DFT results

vdW-DF3-opt2 run on NbAl (Cmcm, no. 63) finished: heat of formation = -0.23 eV atom⁻¹
HSE06 hybrid DFT run on TiCu3Al4 (P4/mmm) finished: heat of formation = -0.24 eV atom⁻¹
r2SCAN+D3(BJ) run on K₂Na₂SeTe (P4mm, no. 99) finished: heat of formation = -1.27 eV atom⁻¹
r2SCAN meta-GGA run on Ca₂Rh₃ (Immm, no. 71) finished: heat of formation = -0.37 eV atom⁻¹
r2SCAN meta-GGA run on TiGeSi (P4/mmm) finished: heat of formation = -0.25 eV atom⁻¹
r2SCAN meta-GGA run on WMoSiN (Pmm2, no. 25) finished: heat of formation = -0.12 eV atom⁻¹
HSE06 hybrid DFT run on Al₂B₃N₄Sb (Imm2, no. 44) (remark: doubtful: it includes the strain energy of another functional's geometry) finished: heat of formation = -0.37 eV atom⁻¹
r2SCAN+rVV10 run on Sn3GeO4 (Pm) finished: heat of formation = -1.28 eV atom⁻¹
HSE06 hybrid DFT run on Hf₂MoAl₃ (R3̄m, no. 166) (remark: doubtful: it includes the strain energy of another functional's geometry) finished: heat of formation = -0.45 eV atom⁻¹
WC run on AlGa₃As₂Sb₂ (C2, no. 5) (remark: doubtful: it includes the strain energy of another functional's geometry) finished: heat of formation = -0.23 eV atom⁻¹
rev-vdW-DF2 run on ScAu₂Sb (P4/mmm, no. 123) (remark: doubtful: it includes the strain energy of another functional's geometry) finished: heat of formation = -0.52 eV atom⁻¹
WC run on In₄GaP₃Bi₂ (Imm2, no. 44) (remark: doubtful: it includes the strain energy of another functional's geometry) finished: heat of formation = -0.04 eV atom⁻¹
r2SCAN+D3(BJ)-ATM run on NaIrS2 (R3m) (remark: doubtful: it includes the strain energy of another functional's geometry) finished: heat of formation = -0.91 eV atom⁻¹
GGA-PBEsol run on TiWB (Cmcm, no. 63) finished: heat of formation = -0.62 eV atom⁻¹
PBEsol+D3(BJ) run on CGe2Pb5 (I-42m) (remark: doubtful: it includes the strain energy of another functional's geometry) finished: heat of formation = 0.70 eV atom⁻¹
r2SCAN+D4 run on Sr₂SF₂ (I4/mmm, no. 139) finished: heat of formation = -3.49 eV atom⁻¹